4H-SiC, defect pair of a S dopant on a C site and a B dopant on a Si site (SC–BSi), 4H polytype, charge 0, spin 1/2, on the hexagonal site of C and the hexagonal site of Si, about Cs symmetry, nucleus: Si with 4 C at 1.88 to 1.89 Å, 5.65 Å from the atom with the most spin
functional: hybrid DFT (HSE06)
remark: the cell is far too small for this state; sensitive to the k-mesh; rough, as it's sensitive to the k-mesh; the isotropic part lacks core polarization
²⁹Si principal hyperfine coupling constant (smallest in magnitude): -27.3 MHz
²⁹Si principal hyperfine coupling constant (intermediate in magnitude): -27.3 MHz
²⁹Si principal hyperfine coupling constant of largest magnitude: -29.7 MHz

diamond cubic Si [Fd-3m], Au on Si's site next to Se on Si's site, charge +1, spin 1, about C3v symmetry, nucleus: Si with 4 Si at 2.35 to 2.36 Å, 5.84 Å from the atom with the most spin, mean of 3 alike
functional: hybrid DFT (HSE06)
remark: the ground state is unsure; the isotropic part lacks core polarization
²⁹Si principal hyperfine coupling constant (smallest in magnitude): -4.40 MHz
²⁹Si principal hyperfine coupling constant (intermediate in magnitude): -4.54 MHz
²⁹Si principal hyperfine coupling constant of largest magnitude: -8.73 MHz